CdZnS2 [P3m1], uniaxial [11-20] strain of +3% by HSE06 (remark: doubtful: it includes the strain energy of another functional's geometry) -> E_strained − E_unstrained 4.848 meV atom⁻¹
CuPt-ordered In2PAs [R3m], +2% (0001) biaxial strain, out-of-plane dimension fixed by PBEsol -> E_strained − E_unstrained 8.415 meV atom⁻¹, average in-plane stress (σxx + σyy)/2 (tensile > 0) 2.698 GPa
rhombohedral double perovskite Ba2BiTaO6, ε_biax = +2% in the (0001) plane by revTPSS -> E_strained − E_unstrained 8.657 meV atom⁻¹, average in-plane stress (σxx + σyy)/2 (tensile > 0) 4.487 GPa
RbAu3Se2 [P-3m1], ε_biax = +1.2% in the (0001) plane by PET-OMat-S (machine-learned potential) -> E_strained − E_unstrained 0.328 meV atom⁻¹, average in-plane stress (σxx + σyy)/2 (tensile > 0) 0.140 GPa